Calculated properties

a-InGaZnO$_{4}$, Zn atom (bonded to 4 O; 3.71 Å from the defect) at interstitial H (charge -1; as H on metal; nearest metals In at 1.9 Å, In at 2.0 Å, Zn at 3.3 Å, Zn at 3.3 Å and Ga at 3.3 Å)
functional: HSE06 on r2SCAN geometries
remark: such values missed their lab check; a learned potential made the glass; usually not the lowest form at this charge
C_Q(⁶⁷Zn): -21.6 MHz

amorphous 5:1:3 indium-gallium-zinc oxide, Zn atom (bonded to 4 O; 2.61 Å from the defect) at an O vacancy holding one H (charge +1; as H on metal; the missing O was bonded to 3 In and 1 Zn; nearest metals In at 1.9 Å, In at 2.5 Å, In at 2.5 Å, Zn at 2.6 Å and In at 3.3 Å)
functional: HSE06 on r2SCAN geometries
remark: such values missed their lab check; a learned potential made the glass; includes a lasting rearrangement of the glass; the sign means little, as η is near 1
C_Q(⁶⁷Zn): 31.3 MHz

amorphous 1:3:2 indium-gallium-zinc oxide, Zn atom (bonded to 4 O; to 5 O without the defect; 2.53 Å from the defect) at an O vacancy (charge +2; the missing O was bonded to 2 In, 1 Ga and 1 Zn; nearest metals In at 2.1 Å, Ga at 2.2 Å, Zn at 2.5 Å, Zn at 3.6 Å and In at 3.6 Å)
functional: HSE06 on r2SCAN geometries
remark: such values missed their lab check; a learned potential made the glass
C_Q(⁶⁷Zn): 17.8 MHz

amorphous 1:1:4 indium-gallium-zinc oxide, Zn atom (bonded to 5 O; 3.22 Å from the defect) at an O vacancy holding one H (charge -1; as H on metal; the missing O was bonded to 2 Ga and 1 Zn; nearest metals Ga at 1.8 Å, Zn at 1.9 Å, Ga at 2.7 Å, Ga at 3.1 Å and Ga at 3.4 Å)
functional: HSE06 on r2SCAN geometries
remark: such values missed their lab check; a learned potential made the glass; it may ionize in a larger cell; metals trap two of the electrons, and in HSE06 such forms are almost never as stable as charge +1
C_Q(⁶⁷Zn): 7.6 MHz

amorphous Ga-Zn-O with Ga:Zn = 1:5, Zn atom (neighbours O at 1.89, 1.95 and 1.99 Å; H at 1.66 Å; nearest metal Zn at 3.10 Å; 1.66 Å from the defect) at an O vacancy holding two H (charge 0; as two H on metals; the missing O was bonded to 4 Zn; nearest metals Zn at 1.7 Å, Zn at 1.8 Å, Zn at 2.8 Å, Zn at 2.9 Å and Zn at 3.7 Å)
functional: r2SCAN meta-GGA
remark: such values missed their lab check; a learned potential made the glass
C_Q(⁶⁷Zn): 15.1 MHz
asymmetry η$_{Q}$ of the quadrupole coupling tensor: 0.86

amorphous In-Zn oxide (In:Zn = 1:1), Zn atom (bonded to 4 O; 3.04 Å from the defect) at interstitial H (charge -1; as a hydroxyl; nearest metals In at 2.3 Å, In at 2.7 Å, Zn at 2.8 Å, In at 2.8 Å and Zn at 3.0 Å)
functional: HSE06 on r2SCAN geometries
remark: such values missed their lab check; a learned potential made the glass; it may ionize in a larger cell; metals trap two of the electrons, and in HSE06 such forms are almost never as stable as charge +1; includes a lasting rearrangement of the glass
C_Q(⁶⁷Zn): 23.8 MHz

amorphous 2:1:2 indium-gallium-zinc oxide, Zn atom (neighbours O at 1.94, 2.06 and 2.12 Å; H at 1.54 Å; nearest metal Zn at 2.95 Å; 1.54 Å from the defect) at interstitial H (charge -1; as H on metal; nearest metals Zn at 1.5 Å, Zn at 1.9 Å, Zn at 2.3 Å, In at 2.7 Å and Zn at 3.3 Å)
functional: r2SCAN meta-GGA
remark: such values missed their lab check; a learned potential made the glass; usually not the lowest form at this charge; includes a lasting rearrangement of the glass
C_Q(⁶⁷Zn): -37.5 MHz
asymmetry η$_{Q}$ of the quadrupole coupling tensor: 0.55

amorphous In-Ga-Zn oxide (In:Ga:Zn = 3:1:1), Zn atom (bonded to 5 O at 1.97 to 2.13 Å), defect-free, quenched sample 2
functional: r2SCAN meta-GGA
remark: such values missed their lab check; a learned potential made the glass
C_Q(⁶⁷Zn): 22.0 MHz
asymmetry η$_{Q}$ of the quadrupole coupling tensor: 0.53